Simulation summary

When (C6H10O4N2)Cl2 [No. 2] is calculated with r2SCAN+rVV10, the dNN(H–O) is 0.98 angstrom, the dNN(H–N) is 1.03 angstrom, the dNN(C–O) is 1.35 angstrom, the nearest-neighbour spacing d(C–C) is 1.39 angstrom and the dNN(H–Cl) is 2.09 angstrom.